[r2SCAN meta-GGA] Σ13 (510)[001] symmetric tilt grain boundary in diamond-cubic Ge (remark: not checked against measurements): Griffith work of fracture of the perfect crystal on the boundary planes = 2.54 J m-2
[r2SCAN meta-GGA] Σ99 (771)[1-10] symmetric tilt grain boundary in diamond-cubic C (remark: not checked against measurements): Griffith work of fracture of the perfect crystal on the boundary planes = 10.27 J m-2
[r2SCAN meta-GGA] Σ17[1-10](334) symmetric tilt GB in BCC Ta (remark: not checked against measurements): Griffith work of fracture of the perfect crystal on the boundary planes = 5.93 J m-2